Task: estimate the HSE06 result for RuRh3Al4 (Pmmm).
Answer: energy of formation -1.3 eV/atom